First-principles data

| formula | system | functional | remark | zero-point vibrational contribution to the activation energy out of the adsorbed precursor state [eV] | zero-point energy correction to the transition-state energy relative to the separated reactants [eV] | change in the pre-reaction adsorption energy on including ZPE [eV] | ΔE_ZPE of the overall reaction, from separated reactants to separated products [eV] |
|---|---|---|---|---|---|---|---|
| amorphous InGaZnO₄ with an areal OH density of 6.9 groups/nm² | reaction O-AlCl2* + H2O → O-AlCl(OH)* + HCl (co-reactant's ligand exchange; following O-H* + AlCl3 → O-AlCl2* + HCl; the grafted Al is bonded to one O and one OH of the surface), lateral cell area of 1.16 nm² | r2SCAN+rVV10 | one patch of a glass that a learned potential made | -0.06 | 0.05 | 0.12 | -0.07 |
| β-Si₃N₄(0001), surface coverage 6.0 NH₂ nm⁻² and 6.0 NH nm⁻² | reaction N-H* + AlMe2(OiPr) → N-AlMe(OiPr)* + CH4 (first ligand exchange), lateral cell area of 1.50 nm² | r2SCAN+rVV10 | - | -0.11 | -0.08 | 0.03 | -0.02 |